Computed values

Hf3GeO in Cmcm, orthorhombic, -2.4% [100] uniaxial strain
functional: DFT (PBEsol)
remark: doubtful: the k-mesh, or the interpolation on it, may be too coarse
N(E) within ~0.2 eV of EF: 0.322 states/eV per atom

Cd3Sn2SeTe4 in I4mm, tetragonal
functional: DFT-LDA
N(E) within ~0.2 eV of EF: 0.206 states/eV per atom

Nb2MoS2Se4 in P3m1
functional: rev-vdW-DF2
N(E) within ~0.2 eV of EF: 0.606 states/eV per atom

Gd3Se2F4 in I4/mmm, tetragonal, in the unit cell of Gd3S2F4
functional: r2SCAN meta-GGA
remark: doubtful: the run may have ended in a false, metastable or unconverged electronic or spin state
N(E) within ~0.2 eV of EF: 1.085 states/eV per atom
spin polarisation of the electronic states near the Fermi level: -88.70 %
largest single-site spin moment (m_max): 6.899 μ_B